crystal & symmetry & system & functional & remark & work function [eV] \\
\hline
tetragonal CuRh2W & I4/mmm & (100) face, 3.9 Å thick film & WC & - & 4.95 \\
tetragonal NbBa2O4 & I4/mmm & (001) face, 19.8 Å thick film & optPBE-vdW & - & 2.44 \\
cubic GaCu2Mn & Fm-3m & (110) face, 4.1 Å thick film & PBEsol & - & 4.55 \\
hexagonal Au5Sc & P-62m & (10-10) face, 13.0 Å thick film & SG4 & - & 4.65 \\
CuIr2Nb & - & (100)-oriented film, ~8 Å slab cut parallel to the {110} planes of the tetragonal parent structure & PBEsol & - & 4.71 \\
rhombohedral Au3BaSi & R3m & (11-20) face, 16.9 Å thick film & PBEsol & doubtful: the cells may differ in a second way, such as a distortion that only some of them made, so their differences needn't come from the stated change & 4.23 \\
VMo4Si3 & - & (101) film, about 11 Å thick (on the ordered crystal's own axes), with W for the outermost Mo & HISS & - & 4.45 \\
WRh3Al2 & - & (101) film, about 11 Å thick ({301} on the underlying tetragonal axes), with Ga for the outermost Al & HSE06 & - & 4.00 \\
TaRh3 & P63/mmc & (0001) surface, 4.4 Å film & r2SCAN & - & 4.86 \\
cubic PtCaSi & P2_13 & (001) face, 12.6 Å thick film & r2SCAN+SOC & - & 3.80 \\
In3ZrHf2 & - & (010)-oriented film, ~13 Å thick ({110} of the parent tetragonal lattice), outermost In replaced by Sn & r2SCAN & - & 3.71 \\
MnYGe & - & (001)-oriented film, about 14 Å thick, orientation given in the ordered crystal's axes, with gallium in place of the outermost yttrium & HSE06 & doubtful & 4.74 \\
monoclinic AuFeSb4 & P2/m & (110) face, 6.3 Å thick film & MS-PBEl & - & 4.34 \\
rhombohedral Pd3Te2 & R32 & (0001) face, 10.6 Å thick film & PBEsol & - & 4.98 \\
Hf3RhCo2Al3 & P-62m & (10-10) surface, 11.9 Å film & HSE12s & - & 4.02 \\
tetragonal La2MgCa & P4/mmm & (110) face, 11.3 Å thick film & HSE03+SOC & - & 2.94 \\
CoIr2 & - & (110)-oriented film, ~9 Å thick ({100} of the parent cubic lattice) & rev-vdW-DF2 & - & 5.62 \\
MoAs2 & C2/m & (110) surface, 12.1 Å film & TASK & - & 4.55 \\
PtBa2 & - & (11-20)-oriented film, thickness t ≈ 9 Å & r2SCAN & - & 2.26 \\
NiRuMo2 & - & (100)-oriented film, ~8 Å thick ({110} of the parent tetragonal lattice), outermost Ni replaced by Ag & BEEF-vdW & - & 4.65 \\
tetragonal ScYAs & P4/nmm & (101) face, 14.4 Å thick film & HSE06 & - & 2.76 \\
AlCoRh2 & - & (11-20)-oriented film, ca. 8 Å thick, outermost aluminum exchanged for platinum & PBEsol & - & 4.78 \\
orthorhombic SnGa2ZnSr & Imm2 & (100) face, 8.9 Å thick film & rMS-RPBEl & - & 3.69 \\
monoclinic Sn3TeSe3 & P2_1/m & (001) face, 11.6 Å thick film & r2SCAN & - & 4.59 \\